PET-OMat-S (machine-learned potential) run on Ag2MnPbSe4 (space group I-42m, #121) finished: bulk modulus = 44 GPa